Simulation summary

We ran r2SCAN on an O vacancy with added H near the interface of amorphous Al2O3 on β-Ga2O3(-201) (z = 1.4 Å into amorphous Al2O3, with z = 0 at interface 1) (remark: one site in one model; the passivant doesn't stay bonded at the defect; its depth differs with its charge; the same calculation in HSE06 missed its lab check) and found that its (+3/+1) trap energy level above the β-Ga2O3 valence band (ET − EV) is 2.21 eV.